The (v_Al + Te_As) complex in AlAs (lowest-energy structure taken separately for each charge) was studied in HSE (remark: the spin is unsure; not checked against measurements), where its minimum principal component of the elastic dipole tensor for q = 0 (positive = expansive) equals -0.4 eV, its intermediate eigenvalue of the elastic dipole tensor in charge state 0 (positive for lattice expansion) equals 0.0 eV and its largest principal value of the elastic dipole tensor in charge state 0 (positive for lattice expansion) equals 3.5 eV.
The band of the antisymmetric Si-N stretch of N bonded to Hf and two Si (one mode per cell) at the reacting site after the step N-H* + HfI4 → N-HfI3* + HI on β-Si3N4(0001) with 6.0 NH2/nm² and 6.0 NH/nm² (simulation cell of 1.5 nm²) was studied in r²SCAN+rVV10 (remark: the product may have lower forms), where its average interatomic distance in the bonds that stretch equals 1.706 angstrom, its bond-parallel Cartesian force constant k∥ between the two bonded atoms equals 18.8 eV/Å² and its relative contribution of the named vibration to the band equals 46 %.
Within optB88-vdW//rev-vdW-DF2, the reaction hfac* + HI* → Hhfac* + I* on Cu(111) (Hhfac: hexafluoroacetylacetone (enol), hfac: hexafluoroacetylacetonate) (remark: the same calculation in rev-vdW-DF2 missed its lab check; the path may rise further; only an estimate, as no saddle converged) is found to have an activation barrier with respect to the separately adsorbed reactants of 0.15 eV.
Within rev-vdW-DF2, adsorbed atomic Cl on Si-terminated TaSi2(10-12) precovered with N(CH3)2 at 3.9 × 10¹⁴ cm⁻² (A = 1.53 nm²) is found to have a net Bader charge of the adsorbate of -0.70 e, a work-function difference between the surface with and without the adsorbate of -0.02 eV and a highest harmonic vibrational frequency of the adsorbate of 224 1/cm.
Within HSE, a Ge_Cd center in CdTe (Δμi = 0 for all elements, relative to the elemental phases) (remark: not checked against measurements) is found to have a defect formation energy at mid-gap of 1.90 eV, a ground-state defect charge for EF − EV = Eg/2 of 0.00 e, a formation energy in the +2 charge state with the Fermi level at the valence band maximum of 0.66 eV, a formation energy in the +1 charge state with the Fermi level at the valence band maximum of 1.15 eV and a formation energy in the 0 charge state with the Fermi level at the valence band maximum of 1.90 eV.
atomic N adsorbed on GaN(10-10), with one OH on each top Ga and one H on each top N (1.01 adsorbates per nm²) was studied in rev-vdW-DF2//r²SCAN+rVV10 (remark: not checked against measurements; at best metastable, as a reacted form is lower in r2SCAN+rVV10; a bond of the surface opens), where its adsorbate binding energy Eb (more negative = stronger binding) equals -1.41 eV and its adsorption energy relative to ½ N2 equals 3.75 eV.
the elementary step cyclo[CH2CH2CHCHCHCHCHCH]* → cyclo[CH2CHCHCHCHCHCHCH]* + H* on η2-phase CuAl(001) with mixed Al/Cu termination (lattice setting b < c < a) was studied in harmonic transition-state theory on rev-vdW-DF2 (remark: this method missed its lab check on barriers), where its log10(kf/s⁻¹) at 200 °C equals 2.0, its log10(kf/s⁻¹) at 300 °C equals 4.0, its log10(kf/s⁻¹) at 400 °C equals 5.3, its log10 of the backward rate constant in site⁻¹ s⁻¹ at 300 °C and unit coverages equals 6.3 and its log10 of the fraction of gas-phase collisions with the surface that lead to reaction at 300 °C equals 0.0.
Within r²SCAN, NTi (Fm-3m) (sheared along [1-10] on (111), cell otherwise free to relax) (remark: past the first instability in r2SCAN) is found to have a strain normal to the shear plane at 21% shear strain of 4.1 %, a strain normal to the shear plane at 24.5% shear strain of 5.4 % and a strain normal to the shear plane at 28% shear strain of 6.9 %.
Within DD-r²SCAN, the (Ga_Si + B_C) complex in 4H-CSi (P63mc) (lowest-energy structure taken separately for each charge) (remark: the pair may not be bound; not checked against measurements) is found to have a min eig(Pij), elastic dipole tensor, q = -2, EF − E_VBM = 0 (positive for expansion) of 11.1 eV, a middle of the three eigenvalues of the elastic dipole P, charge state q = -2, Fermi level pinned at the VBM, P > 0 for expansion of 11.9 eV and a P_max(q = -2, EF = E_VBM), largest eigenvalue of the elastic dipole tensor (positive = expansion) of 19.9 eV.
Within PBE0-D3(BJ)/SMD//B3LYP-D4 with no outer waters and a literature proton hydration energy, the protolytic equilibrium [Mn(C4H4O6)(H2O)3] ⇌ [Mn(C4H3O6)(H2O)3]⁻ + H⁺ in aqueous medium (ligand, in any protonation state: L-tartrate) (remark: the same calculation in ωB97M-V/SMD missed its lab check; the method's mean absolute error on like measurements is 4.1 log units) is found to have a pKa value at 25 °C of 13.8.
Within LAK on r²SCAN geometries, an O atom (neighbours In at 2.17 Å (which has 5 O), In at 2.19 Å (5 O), In at 2.26 Å (4 O), In at 2.32 Å (5 O); 2.41 Å from the defect) at an O vacancy (charge 0; the missing O was bonded to 3 In; nearest metals In at 1.6 Å, In at 1.8 Å, In at 2.3 Å, Ga at 3.6 Å and In at 3.8 Å) in a-In-Ga-O (cation ratio In:Ga = 3:1) (remark: such values missed their lab check; a learned potential made the glass) is found to have an oxygen-17 quadrupolar coupling C_Q of -3.44 MHz and an asymmetry parameter η of the electric field gradient tensor of 0.31.
Within r²SCAN, an O atom (bonded to 2 In and 2 Zn; 3.39 Å from the defect) at an O vacancy (charge 0; the missing O was bonded to 2 In and 2 Zn; nearest metals In at 1.5 Å, In at 2.0 Å, Zn at 2.5 Å, Zn at 2.9 Å and Zn at 3.0 Å) in a-In-Zn-O (cation ratio In:Zn = 1:3) (remark: not checked against measurements; a learned potential made the glass; includes a lasting rearrangement of the glass; with the core hole its sign may differ) is found to have a ΔEB(O 1s, initial state) with respect to the pristine-film O average of 0.43 eV and an initial-state O 1s core-level shift (CLS) from the same atom's binding energy in the pristine structure of 0.00 eV.
Within GGA-PBEsol, TaAl3 (I4/mmm) (D022 structure, under a constant hydrostatic tension of 2 GPa, in tension along [100], other stresses relaxed, stress and strain counted from the hydrostatic state) is found to have a σ_true at 13.3% tensile strain of 19.8 GPa.
The ligand transfer F* + Al(CH3)3 → CH3* + AlF(CH3)2, which hands CH3 to a top La atom (originally bonded to 9 F; already with 1 CH3 in place of as many F) on LaF3(0001) (1.33 nm² cell) was studied in r²SCAN+rVV10, where its ZPE correction to the activation energy from the adsorbed state equals -0.02 eV, its zero-point energy correction to the transition-state energy, relative to the separated reactants equals 0.06 eV and its zero-point correction to the adsorption energy before reaction equals 0.08 eV.
Within r²SCAN, an In atom (bonded to 5 O; to 4 O without the defect; 2.58 Å from the defect) at interstitial H (charge +1; as a hydroxyl; nearest metals In at 2.6 Å, In at 2.6 Å, In at 3.0 Å, In at 3.4 Å and In at 3.4 Å) in a-In-Ga-O (cation ratio In:Ga = 1:1) (remark: such values missed their lab check, which had only other elements; a learned potential made the glass) is found to have a ¹¹⁵In quadrupolar coupling constant C_Q of -331 MHz and an asymmetry parameter η of the electric field gradient tensor of 0.16.
Within r²SCAN-D4/SMD//B3LYP-D4, the cleavage of the Sn–O bond by aqueous HF2⁻ in the Sn(OH)F2-OSn(OH)3 cluster model of SnO2 (3 added explicit waters, c(etchant) = 1 mol/L, via initial addition of the new group to the metal) (remark: this method missed its lab check; includes the metal's uptake of water; the metal may hold too few waters; forms with a further bridge, which can be much lower, were left out) is found to have a G_rel of the product complex (25 °C, reference: infinitely separated reactants) of -194.8 kJ mol⁻¹.